r2SCAN+DMFT at 600 K with a fixed double counting, paramagnetic, with an assumed rate for phonons gives WMn$_3$B$_4$ [Pmm2] (double counting: fixed, bands: r2scan, kelvin: 600) a ρ(T = 600 K) calculated within DMFT of 105 micro-ohm cm and a Seebeck coefficient S of the paramagnetic phase at T = 600 K from DMFT of 7 μV K⁻¹.
r2SCAN+DMFT at 600 K with a fixed double counting, paramagnetic, with an assumed rate for phonons predicts that Mo$_6$Fe$_{11}$C$_5$ [C2/m] has a ρ(T = 600 K) calculated within DMFT of 92 micro-ohm cm and a DMFT Seebeck coefficient at 600 K of 1 μV K⁻¹.
r2SCAN+DMFT at 600 K with a fixed double counting, paramagnetic, with an assumed rate for phonons gives FeCo$_3$Ge [R$\bar{3}$m] (double counting: fixed, bands: r2scan, kelvin: 600) a ρ(T = 600 K) calculated within DMFT of 145 micro-ohm cm and a DMFT Seebeck coefficient at 600 K of -22 μV K⁻¹.
r2SCAN+DMFT at 600 K with a fixed double counting, paramagnetic, with an assumed rate for phonons gives NbMnSi [P$\bar{6}$2m] a ρ(T = 600 K) calculated within DMFT of 134 micro-ohm cm.
r2SCAN+DMFT at 600 K with a fixed double counting, paramagnetic, with an assumed rate for phonons gives Fe$_5$Pd [P4/mmm] (double counting: fixed, bands: r2scan, kelvin: 600) a ρ(T = 600 K) calculated within DMFT of 87 micro-ohm cm and a DMFT Seebeck coefficient at 600 K of -4.1 μV K⁻¹.
r2SCAN+DMFT at 600 K with a fixed double counting, paramagnetic, with an assumed rate for phonons predicts that Mn$_4$RuAl$_5$ [Pmmm] has a ρ(T = 600 K) calculated within DMFT of 141 micro-ohm cm and a DMFT Seebeck coefficient at 600 K of -10.6 μV K⁻¹.
r2SCAN+DMFT at 600 K with a fixed double counting, paramagnetic, with an assumed rate for phonons predicts that Mn$_6$Ni$_{16}$As$_7$ [Fm$\bar{3}$m] has a ρ(T = 600 K) calculated within DMFT of 155 micro-ohm cm and a Seebeck coefficient S of the paramagnetic phase at T = 600 K from DMFT of 21 μV K⁻¹.
r2SCAN+DMFT at 600 K, paramagnetic, with an assumed rate for phonons predicts that cubic perovskite SrCrO3 [Pm-3m] has a ρ(T = 600 K) calculated within DMFT of 250 micro-ohm cm.
r2SCAN+DMFT at 600 K with a fixed double counting, paramagnetic, with an assumed rate for phonons gives MnPt$_5$ [Cmmm] (remark: with mostly assumed scattering) a ρ(T = 600 K) calculated within DMFT of 34 micro-ohm cm and a DMFT Seebeck coefficient at 600 K of -0.7 μV K⁻¹.
r2SCAN+DMFT at 600 K with a fixed double counting, paramagnetic, with an assumed rate for phonons gives ZrCoGa [P-62m] (remark: with mostly assumed scattering) a ρ(T = 600 K) calculated within DMFT of 83 micro-ohm cm and a DMFT Seebeck coefficient at 600 K of -8.3 μV K⁻¹.
r2SCAN+DMFT at 600 K with a fixed double counting, paramagnetic, with an assumed rate for phonons predicts that MnCoP2 [Pmc21] has a ρ(T = 600 K) calculated within DMFT of 253 micro-ohm cm.
r2SCAN+DMFT at 600 K with a fixed double counting, paramagnetic, with an assumed rate for phonons predicts that Dy$_3$Pt$_5$Ga$_6$ [Pmmn] (remark: with mostly assumed scattering) has a ρ(T = 600 K) calculated within DMFT of 48 micro-ohm cm and a DMFT Seebeck coefficient at 600 K of 6.8 μV K⁻¹.
r2SCAN+DMFT at 600 K with a fixed double counting, paramagnetic, with an assumed rate for phonons gives hexagonal ErFe₆Sn₄Ge₂ [P6/mmm, hexagonal] a ρ(T = 600 K) calculated within DMFT of 152 micro-ohm cm.
r2SCAN+DMFT at 600 K with a fixed double counting, paramagnetic, with an assumed rate for phonons predicts that LiCo$_3$Ga$_4$ [Pmmm] (remark: with mostly assumed scattering) has a ρ(T = 600 K) calculated within DMFT of 57.5 micro-ohm cm and a Seebeck coefficient S of the paramagnetic phase at T = 600 K from DMFT of -7 μV K⁻¹.
r2SCAN+DMFT at 600 K with a fixed double counting, paramagnetic, with an assumed rate for phonons gives Fe$_8$Co [R$\bar{3}$] (double counting: fixed, bands: r2scan, kelvin: 600) a ρ(T = 600 K) calculated within DMFT of 65 micro-ohm cm and a DMFT Seebeck coefficient at 600 K of -0.9 μV K⁻¹.
r2SCAN+DMFT at 600 K with a fixed double counting, paramagnetic, with an assumed rate for phonons gives Nb$_2$Mn$_3$Ir [P6$_3$/mmc] (remark: with mostly assumed scattering) a ρ(T = 600 K) calculated within DMFT of 75 micro-ohm cm.